Simulation summary

1. In2Ni3AgZr2 (P-4m2): GGA-PBEsol volume 16.1 Å³/atom